Simulation summary

clean (100) surface of TiN, reaction SiMe2(nOct)(NMe2) → C12H28NSi* + H* (by C-H scission, on the surface's metal atoms; SiMe2(nOct)(NMe2) = (dimethylamino)dimethyl(octyl)silane), 1.78 nm² surface unit cell by r²SCAN+rVV10 (remark: crowded by its periodic images) → atoms-in-molecules (AIM) charge of the reacting Ti atom at the transition state 1.82 e, atoms-in-molecules (AIM) charge of the reacting C atom at the transition state 0.07 e, atoms-in-molecules (AIM) charge of the reacting H atom at the transition state -0.23 e